Crystal	Space group	Method	Theoretical band gap [eV]
Y3Mg2RhIr2Sn	Amm2	DFT (r2SCAN)	0.0
KNaHgSe2	P2/c	hybrid DFT (HSE06)	2.6
C7H8MnN4O3	P-1	hybrid DFT (HSE06)	3.2
Pd5AuH4	C2/m	DFT (r2SCAN)	0.0
Cs2Cu3HgF12	C2/m	hybrid DFT (HSE06)	0.0
C15H13FO2	P-1	hybrid DFT (HSE06)	4.2
Ba5SrTe6	C2/m	hybrid DFT (HSE06)	2.3
Fr5AgBi2	R-3m	r²SCAN+rVV10	0.3
K2USb2Se6	C2/m	hybrid DFT (HSE06)	1.9
Zn3Fe2O7	Cmc21	hybrid DFT (HSE06)	1.6
K3CdCl5	I4/mcm	hybrid DFT (HSE06)	4.7
barium aluminum niobate	Fm-3m	hybrid DFT (HSE06)	4.5
Ca2Fe2Si2N	C2/m	DFT (r2SCAN)	0.0
CuIn3Sb2Te2	P-4m2	hybrid DFT (HSE06)	0.6
GaSn5	Cmmm	DFT (r2SCAN)	0.0
cobalt(III) phosphate	P21	hybrid DFT (HSE06)	3.0